Simulation summary

Compound, Symmetry, System, Functional, Remark, "Equilibrium activation energy of diffusion by Zr vacancies, from its most stable site (Zr-rich) [eV]", "Equilibrium activation energy of diffusion by Zr vacancies, from its most stable site (B-rich) [eV]"
ZrB2, "P6/mmm, No. 191", "beryllium impurity atoms dissolved, chemical potentials bounded by the elemental phases or spontaneous vacancy formation, competing compounds not considered", DFT (r2SCAN), this method missed its lab check; may not be converged with the cell's size; this route is in doubt, 14.76, 6.76